Simulation summary

LDA on r2SCAN+rVV10 geometries predicts that a Pca2_1 Hf0.5Zr0.5O2 (001) slab in vacuum (6 cation layers) (polar axis c, Hf and Zr in alternate planes, 1×2 cell, with 2 × (OH⁻ added on the positive face and H⁺ added on the negative face), doped with 1 N for O and 1 F for O per 53 Å² cell, dopants in the outermost cation layer at the polarization's positive face) (remark: the same calculation in r2SCAN+rVV10 missed its lab check; includes a lasting rearrangement of the host) has a segregation energy E_seg relative to the slab center (negative = favorable) of -1.479 eV per N.
PBEsol on r2SCAN+rVV10 geometries predicts that an unsupported (101) nanosheet comprising 6 cationic layers of t-ZrO2 (P42/nmc) (indexed on a 3.6 × 3.6 × 5.2 Å cell, with 2 H2O taken up on each face, doped with 2 N for O and 1 O vacancy per 45 Å² cell, dopants in the second cation layer) (remark: the same calculation in r2SCAN+rVV10 missed its lab check; includes a lasting rearrangement of the host) has a segregation energy E_seg relative to the slab center (negative = favorable) of -0.430 eV per N.